tetragonal Ag1 Al1 Cd2 Se4(1 0 1) (I4̄2m), top layer a half-occupied layer of Ag, then Se by r2SCAN+rVV10 => ESS − EV (filled surface states) 0.12 eV, isotropic part of the surface stress tensor (positive for tension) -0.1 N/m
orthorhombic Al2 Ge1 O5(0 1 0) (Cmcm), top layer 2 O, then 2 Al by r²SCAN => ESS − EV (filled surface states) 0.52 eV, depth of empty surface states below the conduction band minimum 0.43 eV, isotropic part of the surface stress tensor (positive for tension) 1.8 N/m